Computed values

Compound, System, Method, Calculated band gap [eV]
antifluorite sodium sulfide, "(110) biaxial strain, ε = -3%", LDA, 2.49